First-principles data

| Compound | Space group | Case | Method | Remark | Result | experiment |
|---|---|---|---|---|---|---|
| KMgSb | P4/nmm, No. 129 | - | r²SCAN | - | K0 25 GPa | - |
| CuHfF6 | P-1, No. 2 | +3% [100]/[010] shear strain | PBE+U | - | N(E) within ~0.2 eV of EF 0.539 states/eV per atom | - |
| BaTiO2 | R3m, No. 160 | - | SevenNet-0 (machine-learned potential) | - | K0 68 GPa | - |
| InBP2 | P-4m2, No. 115 | - | PBEsol+D3(BJ) | doubtful: the gap is so narrow that the bands may be crossed or inverted | calculated smallest valence-to-conduction band gap at the same k-point 0.488 eV | - |
| CaNiC2O6 | R-3, No. 148 | - | r²SCAN | - | magnetic moment 0.2 μ_B/atom | - |
| zinc silicon nitride | P2_1/c, No. 14 | under biaxial strain of -1% in the (001) plane | PBE | - | longest Zn bond length in the first coordination shell 2.108 Å; strain component in the direction normal to (001) 0.641 % | - |
| A15 Ta3Si | Pm-3n, No. 223 | +1.5% [110] uniaxial strain | PBE | - | density 14.00 g/cm3; ⟨dNN⟩ 2.638 Å; shortest Ta nearest-neighbour distance 2.556 Å; longest Ta bond length in the first coordination shell 3.178 Å; mean transverse normal strain -0.480 % | unstrained Ta3Si (PTi3 type, P42/n): density = 14.11 g/cm³ |
| HfZrSiGe | Pm, No. 6 | in the HfTiSiGe lattice | PBE | - | N(E) within ~0.2 eV of EF 0.239 states/eV per atom | - |